Calculated properties

formula, symmetry, functional, result
Cs1 La1 Te3 Zn1, Cmcm, Boltzmann equation in r²SCAN, "ratio of coherence conductivity κc to total lattice thermal conductivity κL at 300 K (BTE with the r2SCAN functional) 12.55 %; lattice thermal conductivity anisotropy ratio κ_max/κ_min at 300 K (BTE, r2SCAN) 4.13; κ_lat along the lowest-conductivity axis (T = 300 K, BTE, r²SCAN) 0.28 W/(m·K); ⟨Γ/ω⟩ (phonon BTE, r2SCAN, 300 K) 3.84 %; κl,avg (300 K, phonon BTE, r2SCAN) 0.69 W/(m·K); r2SCAN orientationally averaged lattice thermal conductivity κ_lat for 20 nm grains at 300 K 0.473 W/(m·K)"
Hg2 P4 Si1 Sn1, I-4, Boltzmann equation in r²SCAN, "ratio of coherence conductivity κc to total lattice thermal conductivity κL at 300 K (BTE with the r2SCAN functional) 3.02 %; lattice thermal conductivity anisotropy ratio κ_max/κ_min at 300 K (BTE, r2SCAN) 1.13; κ_lat along the lowest-conductivity axis (T = 300 K, BTE, r²SCAN) 1.72 W/(m·K); ⟨Γ/ω⟩ (phonon BTE, r2SCAN, 300 K) 1.41 %; average lattice thermal conductivity at 300 K (r2SCAN) 1.88 W/(m·K)"
ordered Ga0.5Al0.5Sb, R3m, Boltzmann equation in r²SCAN, "ratio of coherence conductivity κc to total lattice thermal conductivity κL at 300 K (BTE with the r2SCAN functional) 0.12 %; lattice thermal conductivity anisotropy ratio κ_max/κ_min at 300 K (BTE, r2SCAN) 1.09; κ_lat along the lowest-conductivity axis (T = 300 K, BTE, r²SCAN) 38.71 W/(m·K); mean relative phonon linewidth at 300 K (r2SCAN) 0.4 %; κl,avg (300 K, phonon BTE, r2SCAN) 41.05 W/(m·K)"
Cd1 Cs1 Gd1 Te3, Cmcm, Boltzmann equation in r²SCAN+rVV10, "ratio of coherence conductivity κc to total lattice thermal conductivity κL at 300 K (BTE with the r2SCAN functional) 7.27 %; ⟨Γ/ω⟩ (phonon BTE, r2SCAN, 300 K) 2.16 %"